Simulation summary

Compound  Case  Theory  Result
gaseous CF2BrCF2Br⁻  doublet, anion of: 1,2-dibromotetrafluoroethane  ωB97X-D3(BJ)  lowest Hirshfeld spin population on one Br atom 0.13; highest Hirshfeld spin population on one Br atom 0.31; lowest Hirshfeld spin population on one C atom 0.06; highest Hirshfeld spin population on one C atom 0.41; lowest Hirshfeld spin population on one F atom 0.00; highest Hirshfeld spin population on one F atom 0.04
gaseous MoCl2Br3⁻  triplet, anion of: tribromodichloromolybdenum  ωB97X-D3(BJ)  lowest Hirshfeld spin population on one Br atom 0.04; highest Hirshfeld spin population on one Br atom 0.10
gaseous POBr3⁺  doublet, cation of: tribromooxophosphorus  ωB97X-D3(BJ)  lowest Hirshfeld spin population on one Br atom 0.01; highest Hirshfeld spin population on one Br atom 0.29
gaseous [(ZnBr2)2]⁻  doublet, rearranged, anion of: zinc dibromide dimer  ωB97X-D3(BJ)  lowest Hirshfeld spin population on one Br atom 0.00; highest Hirshfeld spin population on one Br atom 0.07
gaseous NFBr2⁻  doublet, much stretched, anion of: dibromofluoroamine  ωB97X-D3(BJ)  lowest Hirshfeld spin population on one Br atom 0.05; highest Hirshfeld spin population on one Br atom 0.19
gaseous TaClBr4⁺  doublet, rearranged, cation of: tetrabromochlorotantalum  ωB97X-D3(BJ)  lowest Hirshfeld spin population on one Br atom 0.00; highest Hirshfeld spin population on one Br atom 0.50
gaseous MoClBr3⁻  quartet, anion of: tribromochloromolybdenum  ωB97X-D3(BJ)  lowest Hirshfeld spin population on one Br atom 0.12; highest Hirshfeld spin population on one Br atom 0.14
gaseous SiHBr3⁻  doublet, anion of: tribromosilane  ωB97X-D3(BJ)  lowest Hirshfeld spin population on one Br atom 0.07; highest Hirshfeld spin population on one Br atom 0.20
gaseous MoClBr4⁻  triplet, anion of: tetrabromochloromolybdenum  ωB97X-D3(BJ)  lowest Hirshfeld spin population on one Br atom 0.04; highest Hirshfeld spin population on one Br atom 0.11
gaseous MoClBr2⁻  quintet, anion of: dibromochloromolybdenum  ωB97X-D3(BJ)  lowest Hirshfeld spin population on one Br atom 0.14; highest Hirshfeld spin population on one Br atom 0.15
gaseous SbOBr3⁻  doublet, anion of: tribromooxoantimony  ωB97X-D3(BJ)  lowest Hirshfeld spin population on one Br atom 0.13; highest Hirshfeld spin population on one Br atom 0.25